Simulation summary

Q: What does DFT (r2SCAN) give for Ta3B2C2 (space group R-3m)?
A: The formation energy is -0.7 eV/atom.